Simulation summary

- ordered InP0.25As0.75 (space group Pmm2, No. 25), substitutional Te on the As site (site 1 of 2), 1 of 12 replaced: DFT (PBEsol) calculated energy separation between the highest filled and lowest empty states 0.000 eV
- aluminum monoxycarbide (space group P-6m2, No. 187), (11-20) slab, 5.2 Å thick: optB88-vdW E_vac − E_CBM 3.37 eV